- Ca2PbO4 (Pbam), neutral Pb vacancy, Pb-rich: r²SCAN ΔEf 7.99 eV
- SrTiSi2O7 (Cmcm, orthorhombic), neutral vacant oxygen site (Va_{O}), O-rich growth conditions: r²SCAN ΔEf 5.16 eV
- CdZn4Te5 (I-4), neutral Te vacancy, Te-rich: r²SCAN+rVV10 ΔEf 3.11 eV
- Sr3Ga2O6 (I4/mmm, tetragonal), neutral vacant oxygen site (Va_{O}), O-rich growth conditions: r²SCAN+rVV10 ΔEf 4.81 eV
- Co3In2O8 (C2/m, monoclinic), neutral vacant oxygen site (Va_{O}), O-rich growth conditions: r²SCAN+U ΔEf 2.26 eV
- Y2ZnS4 thiospinel, neutral vacant zinc site (Va_{Zn}), Zn-rich growth conditions: r²SCAN ΔEf 4.22 eV
- Ca5Sb2Te2 (Cmce, orthorhombic), neutral vacant tellurium site (Va_{Te}), Te-rich growth conditions: r²SCAN+rVV10 ΔEf 4.54 eV
- Lu3CoC4 (Immm, orthorhombic), neutral vacant carbon site (Va_{C}), C-rich growth conditions: r²SCAN ΔEf 1.52 eV
- Tl4Nb4O13 (Pmma, orthorhombic), neutral vacant oxygen site (Va_{O}), O-rich growth conditions: r²SCAN+rVV10 ΔEf 1.65 eV
- La2ZrO5 (Pnma, orthorhombic), neutral vacant lanthanum site (Va_{La}), La-rich growth conditions: r²SCAN ΔEf 12.21 eV
- La2BiTe (I41/amd), neutral La vacancy, La-rich: r²SCAN+rVV10 ΔEf 2.67 eV
- ErBiTe3 (R3m), neutral Te vacancy, Te-rich: r²SCAN+rVV10 ΔEf 2.10 eV
- BaPd3Cu2 (P6/mmm, hexagonal), neutral vacant barium site (Va_{Ba}), Ba-rich growth conditions: r²SCAN ΔEf 4.29 eV
- orthorhombic CaZrO3 (Pnma, orthorhombic), neutral vacant oxygen site (Va_{O}), O-rich growth conditions: r²SCAN ΔEf 7.15 eV
- Lu2AuZn (Fm-3m, cubic), neutral vacant zinc site (Va_{Zn}), Zn-rich growth conditions: r²SCAN ΔEf 1.12 eV
- La2FeGaO6 (P2_1/c, monoclinic), neutral vacant oxygen site (Va_{O}), O-rich growth conditions: r²SCAN+U ΔEf 4.87 eV